Calculated properties

Q: What does HSE06 on r2SCAN geometries give for an O atom (bonded to 1 In, 1 Ga and 1 Zn; to 2 In, 1 Ga and 1 Zn without the defect; 3.72 Å from the defect) at an O vacancy holding one H (charge +1; as H on metal; the missing O was bonded to 2 In and 1 Ga; nearest metals Ga at 1.8 Å, In at 2.3 Å, In at 2.4 Å, Ga at 3.3 Å and In at 3.4 Å) in reduced-density amorphous InGaZnO4 (ρ = 5.24 g cm⁻³) (remark: such values missed their lab check; a learned potential made the glass)?
A: The nuclear quadrupole coupling constant C_Q of ¹⁷O is -4.57 MHz.